Computed values

| formula | symmetry | functional | remark | ΔE_mix vs. Imma MoS3 and Imma WS3 [meV atom⁻¹] |
|---|---|---|---|---|
| monoclinic ordered Mo0.5W0.5S3 | C2/m | hybrid DFT (HSE06) | doubtful: the cell and its end members may not have kept one structure | -3.738 |